1. tetragonal Ba1 Mn2 O6 Sm1 (P4/mmm): r2SCAN meta-GGA cell volume per atom 12 Å³/atom
2. monoclinic Au1 Br4 Li1 Zn1 (Pc): r2SCAN+rVV10 magnetization M 0.0 μB/atom
3. tetragonal Ba2 Ni1 O5 Ti1 (P4/mmm), NM calculation: r2SCAN+rVV10 calculated VBM–CBM gap 1.1 eV
4. chalcopyrite copper iron sulfide: mBJ calculated Eg (mBJ) 0.69 eV [expt.: band gap 0.53 eV (chalcopyrite)]
5. grossite calcium dialuminate: r2SCAN+rVV10 magnetization M 0.0 μB/atom
6. tetragonal Be1 Cu2 Se4 Si1 (I4̄): r2SCAN meta-GGA conduction-band density of states effective mass 0.43 m_0, smallest principal value of the conduction-band effective mass tensor 0.29 m_0, heaviest principal electron mass 0.318 m_0, energy separation to the next conduction band at the CBM 0.30 eV, DOS effective mass md* for holes 0.726 m_0, hole effective mass in the lightest direction 0.574 m_0
7. trigonal F2 K1 N3 P2 (P31m), gap: G0W0: the Bethe-Salpeter equation (on r2SCAN's bands, from G0W0's gap) calculated E_opt (lowest bright exciton, QP gap from G0W0) 7.35 eV
8. cadmium tin phosphide chalcopyrite: derived from G0W0 from r2SCAN (with r2SCAN's spin-orbit coupling added) calculated absolute difference between the G0W0+SOC band gap and 1.7 eV 0.53 eV
9. tetragonal As1 Pd5 Sn1 (P4/mmm): PBEsol with the coupling to phonons Sommerfeld coefficient 9.78 mJ/(mol K²)
10. monoclinic Au1 Na1 S2 (C2/m): evGW0 from PBE minimum direct band gap (evGW0) 2.34 eV
11. LiNbO3-type MgTiO3 (R3c): HSE06, of the electrons alone, at long wavelengths linear birefringence 0.104, RI 2.084 [expt.: MgTiO3 (geikielite (hexagonal), R-3): refractive index 2.19 (mean index)]
12. rhombohedral Bi2 Cd1 O6 Zr1 (R3): HSE06 with spin-orbit coupling HSE06 lowest direct band gap minus fundamental band gap, both including spin–orbit coupling 0.14 eV, valley splitting at the valence band maximum (HSE06) 21 meV
13. trigonal Al2 Si2 Y1 (P3̄m1): r2SCAN meta-GGA crystal density 3.31 g/cm3, decomposition energy (negative if stable) -13 meV per atom, cohesive energy of the solid 4.55 eV/atom, density of states at the Fermi level 0.31 per eV per atom
14. M'-LuTaO4 (P2/c): r2SCAN+rVV10 crystal density 9.91 g/cm3, decomposition energy (negative if stable) -70 meV per atom, cohesive energy of the solid 7.64 eV/atom [expt.: LuTaO4 (phase not stated): density 9.75 g/cm³]
15. rhombohedral O6 Te1 U1 (R3̄): r2SCAN meta-GGA cell volume per atom 15 Å³/atom
16. LiSc(CN2)2 (C2/m): r2SCAN meta-GGA crystal density 2.42 g/cm3, decomposition energy (negative if stable) 8 meV per atom, cohesive energy of the solid 5.85 eV/atom